Computed values

Task: estimate the r²SCAN result for the (131) surface of Na2LiYIn2S6 (space group C2/m) (against: water).
Answer: ionisation energy I at the semilocal level 5.72 eV and electron affinity (semilocal DFT) 3.19 eV

Task: estimate the r²SCAN+rVV10 result for α-As₂Se₃.
Answer: shear modulus 14 GPa and Young modulus 33 GPa
Measurements on As2Se3 (amorphous) find a shear modulus of 7 GPa and a Young's modulus of 17.39 GPa.

Q: What does HSE06 give for tetragonal GaIn₂BAs₄ (space group I4̄)?
A: The formation enthalpy is -0.21 eV atom⁻¹.

Task: estimate the r²SCAN+rVV10 result for CsNi25Sn5Te10 (space group P4/m) (remark: the magnetic order is undecided).
Answer: magnetic moment 0.06 Bohr magnetons per atom